[RPBE] the coincidence interface of B20 CoSi(001) with Ti-terminated TiN(111), matched at 6:15 surface cells, rotated by 0°, TiN strained by 1.5% and -2.4% (remark: not checked against measurements; an idealized interface; the interface was relaxed in a higher electronic state; its electronic or magnetic state is unsure): energy per unit area to cleave the CoSi just behind its interfacial layer = 2.67 J/m2